Computed values

We ran DFT (r2SCAN) on Sc3B5P8 (Pm) (remark: doubtful: it includes the strain energy of another functional's geometry) and found that its heat of formation is -0.5 eV per atom.